When NH2 adsorbed on GaAs(110), with one OH on each top Ga and one H on each top As (coverage 0.74 per nm², intact) is calculated with r²SCAN+rVV10 (remark: the surface is metastable, as it has a lower form; at best metastable, as a reacted form is lower in r2SCAN+rVV10; a bond of the surface opens), the shortest N-As bond length between adsorbate and surface is 2.27 Å, the shortest N-Ga bond length between adsorbate and surface is 1.92 Å, the d_min(H···O) for N-H···O hydrogen bonds donated by the adsorbate is 2.03 Å and the largest change in N-H bond length on adsorption is -0.011 Å.